AlHCl (I4/mmm) by PET-MAD-S 1.6 (machine-learned potential) -> mean atomic volume 25 A^3/atom